{"compound": "YPSe₄", "space_group": "P-1, triclinic", "method": "optB86b-vdW", "enthalpy of formation [eV/atom]": -0.84}
{"compound": "SnSiTe3", "space_group": "P-31m", "method": "r2SCAN+rVV10", "enthalpy of formation [eV/atom]": -0.19}
{"compound": "ordered Mg₁.₅Zn₀.₅Au₃", "space_group": "P2₁/m, monoclinic", "method": "r²SCAN", "enthalpy of formation [eV/atom]": -0.45}
{"compound": "PtCr₂O₈", "space_group": "P-3, trigonal", "method": "r2SCAN+rVV10", "enthalpy of formation [eV/atom]": -1.38}
{"compound": "Ag₃Sn", "space_group": "Pmmn, orthorhombic", "measured": "formation enthalpy -16.7 kJ/mol (ε, 298 K, nominal composition Ag0.744Sn0.256, tin solution calorimetry)", "method": "DFT-LDA", "enthalpy of formation [eV/atom]": -0.04}
{"compound": "ordered Mg₀.₂₅Hg₀.₂₅Zn₀.₅S", "space_group": "I-42m, tetragonal", "method": "r2SCANh", "enthalpy of formation [eV/atom]": -0.98}
{"compound": "Co₄MnS₈", "space_group": "C2/m, monoclinic", "method": "r²SCAN", "enthalpy of formation [eV/atom]": -0.53}
{"compound": "Ag₃CdF₆", "space_group": "P2₁/c, monoclinic", "method": "r2SCAN+rVV10", "enthalpy of formation [eV/atom]": -1.59}
{"compound": "ordered Mg₀.₂₅Zn₀.₇₅S", "space_group": "P-43m, cubic", "method": "r2SCAN+rVV10", "enthalpy of formation [eV/atom]": -1.13}
{"compound": "AgZn₂GaSe₄", "space_group": "I-42m, tetragonal", "method": "r²SCAN", "enthalpy of formation [eV/atom]": -0.69}
{"compound": "YAl₇N₈", "space_group": "Cm, monoclinic", "method": "r²SCAN", "enthalpy of formation [eV/atom]": -1.52}
{"compound": "Ca₅MnO₆", "space_group": "C2/m, monoclinic", "method": "r2SCANh", "enthalpy of formation [eV/atom]": -3.00}
{"compound": "InMo₃S₃", "space_group": "P6₃/m, hexagonal", "method": "r²SCAN", "enthalpy of formation [eV/atom]": -0.61}
{"compound": "Sc₄GeN₃", "space_group": "P6₃/mmc, hexagonal", "method": "r2SCAN+rVV10", "enthalpy of formation [eV/atom]": -1.90}
{"compound": "HfZr2N3", "space_group": "P-3m1", "method": "r²SCAN", "enthalpy of formation [eV/atom]": -1.94}
{"compound": "Na₂SnSe₃", "space_group": "P2₁/c, monoclinic", "method": "GGA-PBEsol", "enthalpy of formation [eV/atom]": -0.75}
{"compound": "LaMgNi₈B₂", "space_group": "P6/mmm, hexagonal", "method": "r²SCAN", "enthalpy of formation [eV/atom]": -0.34}
{"compound": "SrHgS2", "space_group": "C2/m", "method": "HSEsol", "enthalpy of formation [eV/atom]": -1.26}
{"compound": "Lu₂Cu₃Ga", "space_group": "Cm, monoclinic", "system": "non-spin-polarized", "method": "r²SCAN", "enthalpy of formation [eV/atom]": -0.40}
{"compound": "Nb4GaB", "space_group": "Cmcm", "method": "r²SCAN", "enthalpy of formation [eV/atom]": -0.39}
{"compound": "PbTiO₄", "space_group": "P4/n, tetragonal", "method": "r2SCAN+rVV10", "enthalpy of formation [eV/atom]": -2.05}
{"compound": "Bi4MoSi5O18", "space_group": "Pm", "method": "HSE", "enthalpy of formation [eV/atom]": -2.16}
{"compound": "Li₈BiMg₄₈Sc₇O₆₄", "space_group": "I4/mmm, tetragonal", "method": "r²SCAN", "enthalpy of formation [eV/atom]": -2.98}
{"compound": "SbTeS2", "space_group": "P1", "method": "vdW-DF-cx", "enthalpy of formation [eV/atom]": -0.08}